compound  space group  system  theory  remark  result
MgO  Fm-3m  B on Mg's site next to Ti on Mg's site, charge -1, spin 1, about Cs symmetry, nucleus: O with 5 Mg at 1.98 to 2.06 Å, 4.7 Å from the atom with the most spin  PBEsol on HSE06 geometries  -  isotropic ¹⁷O HFCC -4.31 MHz; ¹⁷O dipolar hyperfine coupling T (A∥ = a_iso + 2T) -0.60 MHz; ¹⁷O quadrupolar coupling constant C_Q 1.42 MHz; spin-up minus spin-down electron count in the atom's Voronoi cell 0.010 electrons
α-cristobalite SiO2(101) with 2.4 OSiMe3 and 2.4 OH per nm²  -  band of the antisymmetric Si-C stretch of CH3 bonded to Si (mixed with the rock of CH3 bonded to Si; 3 modes per cell), 1.6 nm² cell  r2SCAN+rVV10  such values missed their lab check in r2SCAN+rVV10; one of several forms of this termination; less sure, as it couples to atoms that were held  harmonic frequency ω of the band's lowest-frequency mode 681 1/cm; maximum harmonic wavenumber among the band's modes 714 1/cm
a free-standing (111) film of 6 cation layers cut from polar orthorhombic (Pca21) Hf0.5Zr0.5O2  -  polar axis c, Hf and Zr in alternate planes, with 1 × (OH⁻ added on the positive face and H⁺ added on the negative face), doped with 2 Y for Hf and 1 O vacancy per 45 Å² cell, dopants in the middle layers  r2SCAN+rVV10  not checked against measurements; the doped film is only metastable  average effective coordination number of Y 7.35; average bond length around yttrium 2.322 Å; average Bader charge on the yttrium atoms 2.25 e; shortest Y–Y distance 3.69 Å; minimum distance r_min from Y to the O vacancy site 3.48 Å; mean change of the bond vectors well away from the dopants 0.06 Å
non-crystalline In–Ga–Zn oxide with [In]:[Ga]:[Zn] = 3:2:1  -  O atom (bonded to 2 In and 1 Ga; 3.54 Å from the defect) at interstitial H (charge +1; as a hydroxyl; nearest metals Ga at 2.5 Å, In at 2.6 Å, In at 2.8 Å, In at 3.1 Å and In at 3.3 Å)  HSE06 on r2SCAN geometries  such values missed their lab check; a learned potential made the glass  ¹⁷O quadrupole coupling C_Q (eQV_zz/h) 4.69 MHz
(111)-oriented silicon in which every top surface atom carries one H atom  -  etch step (*Si)3Si• + IF5(g) → (*Si)3SiF + IF4(g) (the dangling bond taking F from IF5), in-plane cell area of 1.15 nm²  HSE06-D3(BJ)//r2SCAN+rVV10 with a ωB97M-V cluster correction  r2SCAN+rVV10 missed its lab check on barriers; semilocal DFT tends to lower or remove radicals' barriers  ΔE‡ relative to the adsorbed reactants 0.27 eV; ΔE_TS vs. isolated reactants 0.04 eV
hafnium silicate  I4₁/amd, #141  lanthanum–silicon defect pair (La(Hf)–Si(Hf)), charge -2, spin 1/2, about C1 symmetry, nucleus: O with 1 Si at 1.60 Å and 1 Hf at 2.10 Å, 2.6 Å from the atom with the most spin  r2SCAN on HSE06 geometries  in a test radical the isotropic part was over 25% off the all-electron value  isotropic ¹⁷O HFCC -62.1 MHz; ¹⁷O dipolar hyperfine coupling T (A∥ = a_iso + 2T) -4.68 MHz
4H-SiC(0001) surface with every top-layer Si capped by one H, after 9.2 H per nm² are exchanged for Br  -  removal of one surface atom as CBr4(g), cell area 0.98 nm²  r2SCAN+rVV10  not checked against measurements; a rebuilt layer, which a real surface needn't reach; an upper bound; on the hexagonally stacked one of this polytype's two terraces  energy required for removal at the least strongly held site found, any ligands being taken from the surface 9.95 eV
gallium nitride  -  manganese–nitrogen defect pair (Mn(Ga)–Nᵢ), charge -1, spin 2, about Cs symmetry, nucleus: Ga with 4 N at 1.89 to 1.96 Å, 3.21 Å from the atom with the most spin, mean of 2 alike  hybrid DFT (HSE06)  the isotropic part lacks core polarization  ⁶⁹Ga A-tensor eigenvalue of least magnitude 7.65 MHz; ⁶⁹Ga A-tensor eigenvalue of intermediate magnitude 8.51 MHz; largest-magnitude principal value of the ⁶⁹Ga hyperfine tensor 9.55 MHz
monoclinic HfO2  P21/c  Si on Hf's site next to interstitial Cu, charge +2, spin 1/2, about C1 symmetry, nucleus: Si with 5 O at 1.65 to 1.84 Å and 1 Cu at 2.52 Å, part of the defect, 2.52 Å from the atom with the most spin  hybrid DFT (HSE06)  the isotropic part lacks core polarization  ²⁹Si isotropic hyperfine coupling constant 6.49 MHz; anisotropic ²⁹Si hyperfine constant b (A∥ = a + 2b) -0.57 MHz
monoclinic zirconia  -  germanium–hafnium defect pair (Ge(Zr)–Hf(Zr)), charge +1, spin 1/2, about C1 symmetry, nucleus: Zr with 7 O at 2.03 to 2.22 Å, 2.22 Å from the atom with the most spin  hybrid DFT (HSE06)  the isotropic part lacks core polarization  ⁹¹Zr dipolar hyperfine term T (A∥ = a_iso + 2T) -0.55 MHz
amorphous indium gallium oxide with an atomic In:Ga ratio of 3:1  -  O atom (bonded to 2 In and 1 Ga; 3.16 Å from the defect) at interstitial H (charge -1; as H on metal; nearest metals Ga at 1.6 Å, In at 2.4 Å, In at 3.1 Å, In at 3.3 Å and Ga at 3.6 Å)  DFT (r2SCAN)  not checked against measurements; a learned potential made the glass; usually not the lowest form at this charge; includes a lasting rearrangement of the glass; without the cell's charged background, about 0.2 eV higher per unit of positive charge; with the core hole its sign may differ  O 1s binding energy shift in the initial-state approximation, relative to the O mean in the pristine film 0.47 eV; O 1s binding energy shift in the initial-state approximation, relative to the same atom without the defect 0.18 eV
amorphous Al2O3 with 7.2 OH per nm²  -  band of the Al-O stretch of O bonded to two Al and Hf (one mode per cell) at the reacting site after the step O-H* + HfCl4 → O-HfCl3* + HCl, 1.1 nm² cell  rev-vdW-DF2  not checked against measurements; one small patch, and a learned potential made the glass; other bonds also changed, which the equation doesn't show; the product may have lower forms  infrared intensity per cell for polarization perpendicular to the surface 100 km/mol
the reaction HCOOH* → COOH* + H* on Ir(111) precovered with 2.9 CH2CHCH2 per nm²  -  1.03 nm² cell  RPBE//rev-vdW-DF2  any barrier to entering the layer is left out  E_TS relative to the gas-phase reactant 1.41 eV
gaseous RuCpEt(CO)  -  name: carbonyl(cyclopentadienyl)(ethyl)ruthenium  G0W0@ωB97X-D3(BJ)//ωB97X-D3(BJ)  not checked against measurements  binding energy of occupied level 13 counted down from the HOMO, degenerate levels counted once 14.8 eV; binding energy of occupied level 14 counted down from the HOMO, degenerate levels counted once 14.9 eV; binding energy of occupied level 15 counted down from the HOMO, degenerate levels counted once 15.8 eV; binding energy of occupied level 16 counted down from the HOMO, degenerate levels counted once 17.8 eV; binding energy of occupied level 17 counted down from the HOMO, degenerate levels counted once 17.9 eV; binding energy of occupied level 18 counted down from the HOMO, degenerate levels counted once 18.2 eV
C on O's site with added H near the interface of amorphous Al2O3 on bixbyite In2O3(001)  -  6.2 Å into the bixbyite In2O3 from interface 1  DFT (r2SCAN)  one site in one model; the passivant doesn't stay bonded at the defect; includes a wider rearrangement of the stack; an unsure charge correction; its depth differs with its charge; the same calculation in HSE06 missed its lab check  position of the +7/+5 defect level above the bixbyite In₂O₃ valence band maximum 1.15 eV; position of the +5/+3 defect level above the bixbyite In₂O₃ valence band maximum 1.32 eV
aluminum nitride  -  magnesium–yttrium defect pair (Mg(Al)–Y(Al)), charge -1, atom: Y with 5 N at 2.12 to 2.90 Å, part of the defect  PBEsol ΔSCF on r2SCAN geometries  such values missed their lab check, which had only other elements  Y 3d core-level shift with respect to Y_Al in the 0 charge state -0.64 eV
amorphous SiC:H with a hydrogen content of 42 at.% (simulation cell Si₄₀C₄₄H₆₀)  -  reaction Si-CH3 + CH3OH → Si-OCH3 + CH4 of one molecule with one Si-CH3 bond, single typical site, bond length 1.86 Å, first shell of target Si: 4 C, of leaving C: 3 H and 1 Si, angles to the bond at C: 107°, 113°, 114°  rev-vdW-DF2 on r2SCAN+rVV10 geometries  not checked against measurements; the glass is a bond-switching model  reactant complex energy with respect to the isolated molecule and the empty glass 0.36 eV
C_i near the SiO₂/Si(001) interface in model 2  -  d = 1.3 Å into Si from interface 1, 3-fold Si coordination for q = +1, 3-fold for q = -2  hybrid DFT (HSE06)  one site in one model  integrated spin density in charge state -1 1 μ_B; shortest interatomic distance from the C atom to a bonded neighbour, Si, charge state -1 1.759 Å; IAO-based partial atomic charge on C at total charge -1 -1.20 e; maximum on-site spin moment from Hirshfeld partitioning, on Si, charge state -1 0.31 μ_B
non-crystalline In–Ga–Zn oxide with [In]:[Ga]:[Zn] = 2:1:2  -  O atom (bonded to 3 In; 3.53 Å from the defect) at an O vacancy (charge 0; the missing O was bonded to 2 In, 1 Ga and 1 Zn; nearest metals Zn at 1.5 Å, Ga at 1.6 Å, In at 2.7 Å, In at 2.7 Å and Zn at 3.2 Å)  DFT (r2SCAN)  not checked against measurements; a learned potential made the glass; with the core hole its sign may differ  O 1s binding energy shift in the initial-state approximation, relative to the O mean in the pristine film -0.40 eV; O 1s binding energy shift in the initial-state approximation, relative to the same atom without the defect 0.10 eV
amorphous indium gallium oxide with an atomic In:Ga ratio of 1:2  -  In atom (bonded to 5 O; 3.85 Å from the defect) at interstitial H (charge -1; as a hydroxyl; nearest metals Ga at 2.5 Å, Ga at 2.6 Å, In at 2.7 Å, In at 3.2 Å and Ga at 3.2 Å)  DFT (r2SCAN)  such values missed their lab check, which had only other elements; a learned potential made the glass; metals trap two of the electrons, and in HSE06 such forms are almost never as stable as charge +1; the sign means little, as η is near 1  C_Q(¹¹⁵In) -106 MHz; quadrupolar asymmetry parameter η_Q 0.96
non-crystalline In–Ga–Zn oxide with [In]:[Ga]:[Zn] = 10:1:1  -  In atom (neighbours O at 2.06, 2.16, 2.19 and 2.25 Å; H at 1.76 Å; nearest metal Zn at 3.12 Å; 1.76 Å from the defect) at interstitial H (charge -1; as H on metal; nearest metals In at 1.8 Å, In at 2.8 Å, Zn at 2.9 Å, Ga at 3.2 Å and In at 3.2 Å)  DFT (r2SCAN)  not checked against measurements; a learned potential made the glass; usually not the lowest form at this charge; includes a lasting rearrangement of the glass; without the cell's charged background, about 0.2 eV higher per unit of positive charge; with the core hole its sign may differ  In 1s binding energy shift in the initial-state approximation, relative to the In mean in the pristine film 0.13 eV; In 1s binding energy shift in the initial-state approximation, relative to the same atom without the defect -0.10 eV
oxygen adatom on the (100) surface of rhodium  -  -  RPBE//rev-vdW-DF2  the same calculation in rev-vdW-DF2 missed its lab check  formation energy relative to H₂O(g) and H₂(g) 0.68 eV
OsAl  Pm-3m  In on Al's site  optB86b-vdW on r2SCAN geometries  not checked against measurements  heat of solution of indium (references: bulk In and bulk Al) 2.54 eV
non-crystalline In–Ga–Zn oxide with [In]:[Ga]:[Zn] = 3:1:2  -  O atom (neighbours Zn at 1.98 Å (which has 4 O), Zn at 2.04 Å (4 O), In at 2.18 Å (5 O), In at 2.26 Å (5 O); 2.41 Å from the defect) at an O vacancy (charge +2; the missing O was bonded to 2 In and 1 Zn; nearest metals Zn at 2.2 Å, In at 2.6 Å, In at 2.6 Å, Zn at 2.9 Å and In at 3.1 Å)  r2SCAN with half a core hole  such values missed their lab check; a learned potential made the glass  O K-edge absorption onset shift relative to the same atom without the defect 0.16 eV; O K-edge XAS centroid shift vs. the same atom in the defect-free structure -0.12 eV
H-terminated Si₀.₅Ge₀.₅(100)-(2×1) (one H per dimer atom)  -  gain peak (mostly the C-H stretch of CH2 bonded to C and N) in the infrared difference spectrum (after less before, reacting groups only, field normal to the surface, 20 cm-1 line width) of the step Si-H* + Hf(NEtMe)4 → Si-Hf(NEtMe)3* + HNEtMe, simulation cell of 1.2 nm²  r2SCAN+rVV10  one random arrangement of the alloy; the product may have lower forms  vibrational frequency in the harmonic approximation 2945 1/cm
amorphous gallium zinc oxide with an atomic Ga:Zn ratio of 2:1  -  Ga atom (bonded to 4 O; 3.99 Å from the defect) at interstitial H (charge -1; as a hydroxyl; nearest metals Zn at 2.3 Å, Ga at 2.4 Å, Ga at 2.5 Å, Zn at 2.6 Å and Ga at 3.3 Å)  DFT (r2SCAN)  such values missed their lab check; a learned potential made the glass; it may ionize in a larger cell; metals trap two of the electrons  C_Q(⁷¹Ga) -11.0 MHz; quadrupolar asymmetry parameter η_Q 0.64
single Cd atom on freestanding 1H-phase MoTe₂ monolayer with two Te vacancies on opposite faces at nearest sites  -  -  rev-vdW-DF2 on r2SCAN+rVV10 geometries  not checked against measurements; may not be converged; a trap on the path costs more to leave  E_b for penetration through the sheet, from the landing site 0.80 eV
Ge(100) 2×1 with both atoms of every dimer bearing one H, after 2.3 HF per nm² have adsorbed  -  cell area 1.28 nm²  r2SCAN+rVV10  a rebuilt layer, which a real surface needn't reach  average Bader charge on added H atoms coordinated to 1 Ge -0.31 e; mean H-Ge bond distance for added H coordinated to 1 Ge 1.536 Å
interstitial boron impurity just beneath the (110) face of tungsten  -  1.8 B/nm², most stable site at depth ≤ 2.15 Å  rev-vdW-DF2  -  Δr_max (host atoms) 0.79 Å; host strain energy E_strain 2.15 eV
amorphous indium zinc oxide with an atomic In:Zn ratio of 2:1  -  In atom (with a share of the trapped electrons; neighbours O at 2.14, 2.18, 2.21 and 2.33 Å; nearest metal In at 2.94 Å; 1.91 Å from the defect) at an O vacancy (charge 0; the missing O was bonded to 2 In and 1 Zn; nearest metals In at 1.5 Å, In at 1.9 Å, Zn at 2.1 Å, Zn at 3.6 Å and In at 3.6 Å)  DFT (r2SCAN)  such values missed their lab check, which had only other elements; a learned potential made the glass; includes a lasting rearrangement of the glass  C_Q(¹¹⁵In) -264 MHz; quadrupolar asymmetry parameter η_Q 0.20
hexagonal La2O3  P-3m1  C on O's site, net spin 2 μB at charge 0 and 1 μB at charge -1  HISS  this method missed its lab check  trap level E_t − E_v (0/-1) 3.70 eV; trap depth E_c − E_t (0/-1) 2.19 eV
In₂O₃ in the amorphous state  -  reaction In-O + NH3 → In-NH2 + H-O of one molecule with one In-O bond, at one representative 2.15 Å In–O bond, attacked In coordinated by 5 O, leaving O by 4 In at 99°, 102° and 107° to that bond  r2SCAN+rVV10  not checked against measurements; a learned potential made the glass; other bonds change too; the search is unsure in glasses with a metal  reactant complex energy with respect to the isolated molecule and the empty glass 2.39 eV